Computed values

PET-OMat-S (machine-learned potential) run on Ag2 Br1 Cl4 Cu3 in R3m, #160, (11-20) facet, 5.9 Å thick film finished: specific surface energy = -0.04 J/m²
DFT-PBE run on Ag1 Sn2 in Fm-3m, #225, (111) facet, 3.9 Å thick film finished: specific surface energy = 0.35 J/m²
DFT-PBEsol run on h-MgO, (0001) facet, 6.3 Å thick film (remark: doubtful: it includes the strain energy of another functional's geometry) finished: specific surface energy = 0.93 J/m²; vs experimental value: MgO (Fm-3m): surface energy 1.2 J/m² (experimental)
MACE-MPA-0 (machine-learned potential) run on N3 Nb1 Ta2 in Imm2, #44, (010) facet, 4.5 Å thick film finished: specific surface energy = 2.31 J/m²
DFT-PBEsol run on Al in Fm-3m, #225, (111) facet, 21.0 Å thick film finished: specific surface energy = 1.01 J/m²; vs experimental value: Al (Fm-3m): mean surface energy 0.98 J/m²
DFT-r2SCAN run on fluorite-type CoSi2, (110) facet, 3.8 Å thick film (remark: doubtful: it includes the strain energy of another functional's geometry) finished: specific surface energy = 1.81 J/m²
DFT (LDA) run on HfTaC2 in P4/mmm, (110) surface, 6.8 Å film (remark: doubtful: it includes the strain energy of another functional's geometry) finished: specific surface energy = 1.96 J/m²
MACE-MPA-0 (machine-learned potential) run on C1 N1 Ti4 in C2/m, #12, (100) facet, 8.9 Å thick film finished: specific surface energy = 2.02 J/m²